Task: estimate the r2SCAN meta-GGA result for an O atom (bonded to 1 In, 1 Ga and 2 Zn; 2.61 Å from the defect) at an O vacancy holding one H (charge -1; as H on metal; the missing O was bonded to 2 In and 2 Zn; nearest metals In at 2.0 Å, Zn at 2.0 Å, In at 2.1 Å, Zn at 2.3 Å and Ga at 3.4 Å) in amorphous In-Ga-Zn oxide (In:Ga:Zn = 2:1:2) (remark: not checked against measurements; a learned potential made the glass; it may ionize in a larger cell; metals trap two of the electrons, and in HSE06 such forms are almost never as stable as charge +1; without the cell's charged background, about 0.2 eV higher per unit of positive charge; with the core hole its sign may differ).
Answer: initial-state O 1s binding-energy shift (relative to its element's mean in the defect-free film) 0.33 eV and initial-state O 1s binding-energy shift (relative to the same atom without the defect) -0.03 eV